HfZrO4 (P21), Ag on Zr's site, an ordered alloy by r2SCAN => Q$_{Bader}$(Ag), q = +1 1.22 e, Q$_{Bader}$(Ag), q = 0 1.33 e, Q$_{Bader}$(Ag), q = -1 1.23 e, Q$_{Bader}$(Ag), q = -2 1.03 e, Q$_{Bader}$(Ag), q = -3 0.69 e